Calculated properties

formula; space group; system; functional; remark; result
HfCo4As2; P4_2/mnm, #136; (100) face, 3.5 Å film; PBEsol; -; "mean distance to the closest neighbouring atom 2.381 angstrom; film thickness measured between the outermost atomic centers 3.009 angstrom; separation of the closest pair of atoms 2.293 angstrom"
Sr2Cu2HfSe5; C2/m, #12; (010) face, 4.0 Å film; r²SCAN; -; "mean distance to the closest neighbouring atom 2.506 angstrom; film thickness measured between the outermost atomic centers 3.122 angstrom; separation of the closest pair of atoms 2.315 angstrom"
Sc5Ru4Pt; P4/mmm, #123; (101) face, 12.5 Å film; r²SCAN; -; "mean distance to the closest neighbouring atom 2.679 angstrom; film thickness measured between the outermost atomic centers 11.81 angstrom; separation of the closest pair of atoms 2.608 angstrom"
rhombohedral sodium azide; -; (11-20) face, 10.9 Å film; HSE06; -; "mean distance to the closest neighbouring atom 1.485 angstrom; film thickness measured between the outermost atomic centers 9.152 angstrom; separation of the closest pair of atoms 1.165 angstrom"
Zr5Zn4Ga; P4/mmm, #123; (110) face, 8.7 Å film; PBEsol; -; "mean distance to the closest neighbouring atom 2.821 angstrom; film thickness measured between the outermost atomic centers 6.811 angstrom; separation of the closest pair of atoms 2.796 angstrom"
PbAt2; R-3m, #166; two-dimensional (2D) nanosheet, 1 layer; r²SCAN+rVV10; -; "mean distance to the closest neighbouring atom 3.313 angstrom; distance between the outermost atomic planes 3.948 angstrom; lattice constant a 4.608 angstrom"
PbCdZn2Se4; I-4, #82; (100) face, 12.2 Å film; HSE06; doubtful: the cells may differ in a second way, such as a distortion that only some of them made, so their differences needn't come from the stated change; "mean distance to the closest neighbouring atom 2.489 angstrom; film thickness measured between the outermost atomic centers 11.88 angstrom; separation of the closest pair of atoms 2.310 angstrom"
Hf2NiCu3Ga2; P3m1; (11-20) surface, 6.2 Å film; r²SCAN; -; "mean distance to the closest neighbouring atom 2.504 angstrom; film thickness measured between the outermost atomic centers 4.549 angstrom; separation of the closest pair of atoms 2.391 angstrom"
Sr2AsI; R-3m, #166; (11-20) face, 13.7 Å film; HSE06; -; "mean distance to the closest neighbouring atom 3.121 angstrom; film thickness measured between the outermost atomic centers 11.49 angstrom; separation of the closest pair of atoms 2.953 angstrom"
Ti3RuPd4; P4/mmm; (110) surface, 11.2 Å film; r²SCAN; -; "mean distance to the closest neighbouring atom 2.587 angstrom; film thickness measured between the outermost atomic centers 9.026 angstrom; separation of the closest pair of atoms 2.490 angstrom"
OsAl2; I4/mmm; (001) surface, 4.1 Å film; r²SCAN; -; "mean distance to the closest neighbouring atom 2.596 angstrom; film thickness measured between the outermost atomic centers 2.653 angstrom; separation of the closest pair of atoms 2.596 angstrom"
GaAl2AsSb2; I-4m2, #119; (100) face, 4.2 Å film; HSE06; -; "mean distance to the closest neighbouring atom 2.512 angstrom; film thickness measured between the outermost atomic centers 3.147 angstrom; separation of the closest pair of atoms 2.383 angstrom"
SrInAlTe4; P4/nbm, #125; (100) face, 12.4 Å film; HSE06; -; "mean distance to the closest neighbouring atom 2.775 angstrom; film thickness measured between the outermost atomic centers 11.46 angstrom; separation of the closest pair of atoms 2.623 angstrom"
AuCu3Sn4; P-3m1, #164; (10-10) face, 7.2 Å film; r²SCAN; -; "mean distance to the closest neighbouring atom 2.575 angstrom; film thickness measured between the outermost atomic centers 5.758 angstrom; separation of the closest pair of atoms 2.457 angstrom"
PdSnS; Pca2_1, #29; (010) face, 6.1 Å film; PBEsol; -; "mean distance to the closest neighbouring atom 2.397 angstrom; film thickness measured between the outermost atomic centers 3.943 angstrom; separation of the closest pair of atoms 2.340 angstrom"
Ti2RhSi2; P4/mbm, #127; (100) face, 12.2 Å film; r²SCAN; -; "mean distance to the closest neighbouring atom 2.460 angstrom; film thickness measured between the outermost atomic centers 11.15 angstrom; separation of the closest pair of atoms 2.331 angstrom"
InGa4PAs4; R3m, #160; (11-20) face, 8.1 Å film; HSE06; -; "mean distance to the closest neighbouring atom 2.430 angstrom; film thickness measured between the outermost atomic centers 7.148 angstrom; separation of the closest pair of atoms 2.327 angstrom"
Y2Mo2Ge2C; -; (100)-cut slab, about 9 Å thick (on the ordered crystal's own axes), with W for the outermost Mo; PBEsol; -; "mean distance to the closest neighbouring atom 2.270 angstrom; distance between the outermost atomic planes 7.971 angstrom; distance from a substituted site to the nearest host atom in the film 1.857 angstrom"
Co3Ag2Cu2; R3m; (11-20) surface, 6.5 Å film; PBEsol; -; "mean distance to the closest neighbouring atom 2.423 angstrom; film thickness measured between the outermost atomic centers 5.791 angstrom; separation of the closest pair of atoms 2.224 angstrom"
SrPt4Ga2; P4_2/mnm, #136; (001) face, 4.0 Å film; r²SCAN; -; "mean distance to the closest neighbouring atom 2.516 angstrom; film thickness measured between the outermost atomic centers 2.571 angstrom; separation of the closest pair of atoms 2.409 angstrom"
Cs2OsO2F4; C2/m, #12; (010) face, 12.6 Å film; HSE06; -; "mean distance to the closest neighbouring atom 2.115 angstrom; film thickness measured between the outermost atomic centers 12.14 angstrom; separation of the closest pair of atoms 1.722 angstrom"
SrFeO2Cl; C2/m; (100) surface, 9.5 Å film; HSE06; not the ground state; "mean distance to the closest neighbouring atom 2.179 angstrom; film thickness measured between the outermost atomic centers 8.918 angstrom; separation of the closest pair of atoms 1.720 angstrom"
Y2Cu2GeSn; P3m1; (11-20) surface, 6.5 Å film; r²SCAN; -; "mean distance to the closest neighbouring atom 2.677 angstrom; film thickness measured between the outermost atomic centers 4.953 angstrom; separation of the closest pair of atoms 2.500 angstrom"
MgFe6Ge6; P6/mmm; (10-11) surface, 11.3 Å film; PBEsol; -; "mean distance to the closest neighbouring atom 2.436 angstrom; film thickness measured between the outermost atomic centers 10.40 angstrom; separation of the closest pair of atoms 2.293 angstrom"